Computed values

optB88-vdW//r²SCAN+rVV10 run on a-Al2O3 (7.2 OH/nm²), reaction EtI → I* + C2H5* (EtI = iodoethane), supercell area of 1.11 nm² (remark: r2SCAN+rVV10 missed its lab check on barriers; one patch of a glass that a learned potential made; other bonds change too; the slab has a lower form) finished: ETS − EIS, with the adsorbed state as initial state (IS) = 1.33 eV, apparent activation energy relative to the separated reactants = 0.57 eV
HSE06 run on β-Ga2O3, Au_Ga, energetically preferred configuration in each charge state (remark: not checked against measurements) finished: Ω_rel for q = +1 with EF at the valence-band maximum = 5.8 Å^3, relaxation volume ΔV_rel of the +1 charge state, Fermi energy at the conduction band edge = 13.2 Å^3
B3LYP-D4/C-PCM with no outer waters run on aqueous-phase [Ga(C6H4O2)(OH)(H2O)3], octahedral, singlet, ligand bound by 2 phenolic O; ligand, in any protonation state: catecholate finished: bond length from Ga to the ligand's phenolic O = 1.932 Å, Ga–OH bond length = 1.863 Å, length of the shortest Ga–OH₂ bond = 2.145 Å, length of the longest gallium–water bond = 2.153 Å
r²SCAN molecular dynamics run on bare (100)-oriented ZrN surface, recoil ejection of N from the surface, N recoil perpendicular to and away from the surface, outermost site, 5 N–Zr surface bonds, cell area 0.84 nm², 0 K (remark: not checked against measurements) finished: threshold recoil energy = 9.03 eV, ratio of threshold recoil energy to frozen-atom removal energy = 1.08
r²SCAN+rVV10 run on 2×1-reconstructed clean Si(001), reaction H2O(g) → OH* + H* (dissociative adsorption) at neighbouring atoms of two dimers in one row (bare Si and bare Si), surface supercell of 2.36 nm² (remark: the path was followed in a higher electronic state) finished: d_O-Si (new bond, final state) = 1.65 Å, d_H-Si (new bond, final state) = 1.49 Å
r2SCAN run on amorphous 4:2:3 indium-gallium-zinc oxide, In atom (bonded to 5 O; 3.43 Å from the defect) at an O vacancy holding one H (charge -1; as H on metal; the missing O was bonded to 2 In and 1 Zn; nearest metals In at 1.7 Å, In at 2.1 Å, Zn at 2.1 Å, In at 3.4 Å and In at 3.5 Å) (remark: not checked against measurements; a learned potential made the glass; metals trap two of the electrons, and in HSE06 such forms are almost never as stable as charge +1; without the cell's charged background, about 0.2 eV higher per unit of positive charge; with the core hole its sign may differ) finished: initial-state In 1s binding energy relative to the average for indium in the defect-free film = 0.35 eV, initial-state indium 1s core-electron binding energy minus that of the same atom without the defect = -0.21 eV
PBEsol run on zinc blende GaN with Ti on 18.8% of the cation sites and compensating vacancies on 6.25% of the cation sites, stress-free, one quasi-random Ga36Ti9N48 cell (remark: not checked against measurements) finished: lattice parameter a = 4.518 Å
harmonic transition-state theory on rev-vdW-DF2 run on Langmuir–Hinshelwood step Al(CH3)2* + MoOF4* → Al(CH3)2F* + MoOF3* on Mo(110) (remark: this method missed its lab check on barriers; a pose with a barely broken bond is lower; only an estimate, as no saddle converged) finished: log10 of the reverse rate coefficient in s⁻¹ per surface site at 300 °C, for unit coverages of the reacting species = 3.6
r²SCAN ΔSCF on r²SCAN+rVV10 geometries run on NiSi(010) (clean surface, Pnma indexing, b = shortest axis), surface Si atom (bonded to 4 Ni and Si, and to O of the adsorbate; 0.1 Å above the adsorbate-free surface's top heavy atom; one of 2 alike) beside reacted O2 (split into 2 × O (on Si)), adsorption density 0.89 nm⁻² (remark: its lab check passed, but had no case like this; the thin slab distorts; the surface is metastable, as it has a lower form; other products may be lower) finished: Si 2p3/2 BE (vs. EF, one-point calibration to experiment) = 99.84 eV, XPS chemical shift of Si 2p3/2 from the substrate component = 0.27 eV, Si 2p3/2 CLS in the initial-state approximation, relative to the substrate peak = 0.11 eV, ΔBE_final(Si 2p3/2) vs. substrate peak = 0.16 eV
HSE06 run on monoclinic HfO2, Nb_Hf, net magnetization 1 μB (q = 0), 2 μB (q = -1) (remark: such values missed their lab check) finished: reorganisation energy λ for q = 0, starting at the q = -1 equilibrium geometry = 0.92 eV, S (q = 0, from the q = -1 geometry) = 16, effective phonon energy at charge 0, 0/-1 configuration coordinate = 50 meV, reorganisation energy λ for q = -1, starting at the q = 0 equilibrium geometry = 0.90 eV, S (q = -1, from the q = 0 geometry) = 16, effective phonon energy at charge -1, 0/-1 configuration coordinate = 48 meV
HSE06 run on BN (F-43m), vacancy of B next to a vacancy of N, charge +1, spin 1/2, about Cs symmetry, nucleus: N with 4 B at 1.56 to 1.58 Å, 2.44 Å from the atom with the most spin, mean of 2 alike finished: local p-channel spin population (PAW-sphere projection) = 0.030 electrons
transition-state theory on r²SCAN+rVV10 run on NH2/NH-terminated amorphous Si3N4 (4.3 NH2/nm², 4.3 NH/nm²), reaction N-H* + MoOF4 → N-MoOF3* + HF at a full inhibitor layer of acetic acid (bound by AcOH + NH2* → C2H3O2* + NH3; 4.3 per nm²), less one molecule per cell,, surface cell area 1.16 nm², p = 10 Pa (remark: not checked against measurements; its edge-sharing tetrahedra may be unusually reactive; one patch of a glass that a learned potential made; the slab has a lower form; with estimated vibrations) finished: base-10 logarithm of the per-site net rate in s⁻¹ at 250 °C, assuming no competing reactions = 1.6, base-10 logarithm of the per-site net rate in s⁻¹ at 400 °C, assuming no competing reactions = 1.3, base-10 logarithm of the per-site net rate in s⁻¹ at 550 °C, assuming no competing reactions = 1.2
HSE06 on r²SCAN geometries run on ZnSe (F-43m), interstitial Na at the intrinsic stacking fault on (111), charge +1 (remark: not checked against measurements) finished: minimum segregation energy over sites in the planar fault, for the side of the polar fault on which the defect has the lower energy, negative if bound to the fault = -0.329 eV
RPBE run on interstitial C at the coincidence interface of B20 CoSi(001) with Ru(0001), solute coverage 1 atom per 0.96 nm², 5:15 coincidence cell, 11.6° rotation, Ru strained 2.5% and -1.4% (remark: the same calculation in r2SCAN missed its lab check; an idealized interface, with no sites tried inside the Ru; the interface was relaxed in a higher electronic state; the host has moments that may be an artifact; the conductor would break within itself first) finished: change in ideal work of separation per segregant atom, Rice-Wang thermodynamic model, segregant on the Ru fracture surface (negative if embrittling) = -1.08 eV
HSE06-D3//r²SCAN+rVV10 run on adsorbed HfCl4 on clean GaP(110), not dissociated, surface concentration 0.80E14 cm-2 (remark: the same calculation in r2SCAN+rVV10 missed its lab check) finished: adsorbate binding energy Eb (more negative = stronger binding) = -1.81 eV
HSE06-D3(BJ)//r²SCAN+rVV10 run on a-SiO2 with 4.1 OH/nm², etch step (*O)SiF3 + HF(g) + H2O(g) → *OH + H2O(g) + SiF4(g) (HF breaking the last Si-O back bond, with H2O as the proton's relay; once the site has reacted with 2 HF), initial first coordination shell of one Si: F at 1.56, 1.57, 1.57 Å and O at 1.60 Å, in-plane cell area 1.45 nm² (remark: r2SCAN+rVV10 missed its lab check on barriers; a higher saddle may lie on the way; a lower path may exist; one patch of a glass that a learned potential made; one site of one small amorphous model; the saddle covers only a later part of the step; the saddle covers only part of the step; the surface is metastable, as it has a lower form) finished: forward activation barrier starting from the adsorbed reactant = 0.78 eV, ETS relative to the separated reactants = -0.32 eV, reverse activation energy from the adsorbed products = 0.44 eV, max_(i<j) (Ej − Ei) along the reaction path, including desorption = 0.93 eV
r2SCAN run on amorphous InZnO_x (In/Zn = 1/3), Zn atom (bonded to 4 O; 3.84 Å from the defect) at an O vacancy (charge 0; the missing O was bonded to 2 In and 2 Zn; nearest metals Zn at 1.5 Å, In at 1.9 Å, In at 2.4 Å, Zn at 2.6 Å and Zn at 3.0 Å) (remark: such values missed their lab check; a learned potential made the glass; it may ionize in a larger cell; includes a lasting rearrangement of the glass) finished: QCC C_Q for Zn-67 = 19.5 MHz, EFG asymmetry parameter η = 0.54
harmonic transition-state theory on RPBE//rev-vdW-DF2 run on the reaction CH3N(C)CHCN(C)CH3* → CH3N(C)CHC* + CH3NC* on Co(0001) finished: log₁₀ of the forward rate constant kf (s⁻¹) at 200 °C = 4.1, log₁₀ of the forward rate constant kf (s⁻¹) at 300 °C = 5.7, log₁₀ of the forward rate constant kf (s⁻¹) at 400 °C = 6.8, log10 of the reverse rate coefficient in s⁻¹ per surface site at 300 °C, for unit coverages of the reacting species = 0.5
r2SCAN run on Cl substituting for Si at the Σ11 (113)[1-10] symmetric tilt grain boundary in fluorite NiSi2, substituting for Si 2.8 Å from the boundary plane, one solute atom per 0.72 nm² (remark: not checked against measurements) finished: solute segregation energy, referenced to a substitutional site in bulk NiSi2 (negative values favour segregation) = -0.79 eV
r²SCAN+rVV10//rev-vdW-DF2 run on CF3C(O)CC(CF3)O/Ir(211) (remark: the same calculation in rev-vdW-DF2 missed its lab check) finished: formation energy (gas-phase reference states: H2O, CH4, HF, H2) = 8.62 eV
optB88-vdW//rev-vdW-DF2 run on reaction Rh(CH2CHCH2)3* + H* → Rh(CH2CHCH2)2* + CH3CHCH2* on Rh(111) precovered with 12.7 H per nm², A = 1.57 nm² (remark: the same calculation in rev-vdW-DF2 missed its lab check on clean surfaces' barriers; the path may rise further; only an estimate, as no saddle converged) finished: energy barrier measured from the isolated adsorbed reactants = 0.46 eV
PBEsol ΔSCF on r²SCAN geometries run on 4H-CSi (P6_3mc), Mg_Si–H_i center, 4H polytype, charge -1, on the Si site with 4 C at 1.88 to 1.89 Å, atom: C with 1 H at 1.09 Å, 3 Si at 1.87 to 1.88 Å and 1 Mg at 2.55 Å, 1.1 Å from the defect (remark: such values missed their lab check; it made C-H's shift too negative) finished: C 1s binding energy shift with respect to the corresponding site in the pristine bulk = -0.01 eV, C 1s XPS chemical shift vs. the mean of all carbon sites in the defect-free crystal = 0.02 eV
PBEsol run on AsGa, Ti_Ga, charge state +1 (remark: from a small supercell, whose images affect the defect strongly) finished: d(Ti–As) for the 4 closest As atoms = 2.46 Å, spring constant along the Ti–As axis for each of the 4 nearest As atoms = 7.3 eV/Å²
LAK on r²SCAN geometries run on amorphous InGaZnO4, O atom (neighbours Zn at 1.90 Å (which has 3 O), Zn at 2.00 Å (4 O), In at 2.17 Å (5 O); 2.03 Å from the defect) at an O vacancy (charge +2; the missing O was bonded to 1 In and 3 Zn; nearest metals Zn at 2.2 Å, In at 2.2 Å, Zn at 2.4 Å, Zn at 2.5 Å and Zn at 3.3 Å) (remark: such values missed their lab check; a learned potential made the glass) finished: ¹⁷O QCC (C_Q) = 2.11 MHz, EFG asymmetry parameter η = 0.71